First-principles data

tetragonal RhNi2MgN in P4/mmm, #123 was studied in r²SCAN, where its number of electrons in occupied 3d states per Ni atom equals 8.8, its occupied Ni 3d band center relative to the Fermi level equals -1.97 eV, its number of electrons in occupied 4d states per Rh atom equals 8.4, its occupied Rh 4d band center relative to the Fermi level equals -2.80 eV, its number of electrons in occupied 2p states per N atom equals 4.2 and its occupied N 2p band center relative to the Fermi level equals -6.84 eV.